DFT results

Calculations on PbSnZr2O6 in P4/mmm with PBEsol (remark: doubtful) yield a hole mass (harmonic mean over directions) of 0.425 m_e. Calculations on Sc2CS in R3m with LDA yield a hole mass (harmonic mean over directions) of 1.039 m_e.